Calculations on the reaction Al(OiPr)* + 2 F* → Al vacancy + AlF2(OiPr)(g) at a top Al atom (originally bonded to 3 O and 3 F) on (0001) surface of fluorinated α-Al2O3, 15.3 F atoms/nm² (1.37 nm² cell) with rev-vdW-DF2//r2SCAN+rVV10 (remark: not checked against measurements) yield an energy required for desorption of the etch product of 4.20 eV.
With HSE06-D3(BJ)//r2SCAN+rVV10, we obtain for the reaction Al(PMe3)2* + 3 F* → Al vacancy + AlF3(PMe3)2(g) at a top Al atom (originally bonded to 5 F) on non-crystalline AlF3 (1.39 nm² cell) (remark: not checked against measurements; a state may be metastable; one site of one small amorphous model) an energy required for desorption of the etch product of 4.02 eV.
Calculations on the reaction HfCl2* + 2 F* → Hf vacancy + HfF2Cl2(g) at a top Hf atom (originally bonded to 5 F and 1 O) on amorphous HfO2 with 6.7×10¹⁴ F atoms/cm² (1.19 nm² cell) with HSE06-D3(BJ)//r2SCAN+rVV10 (remark: not checked against measurements; a state may be metastable; one patch of a glass that a learned potential made; the surface is metastable, as it has a lower form) yield an energy required for desorption of the etch product of 4.04 eV.
Calculations on the reaction Zr(TMEDA)* + 4 F* → Zr vacancy + ZrF4(TMEDA)(g) (TMEDA = tetramethylethylenediamine) at a top Zr atom (originally bonded to 6 F) on (100) crystal plane of beta-phase ZrF4, as a surface (1.54 nm² cell) with RPBE//r2SCAN+rVV10 (remark: not checked against measurements) yield an energy required for desorption of the etch product of -0.64 eV.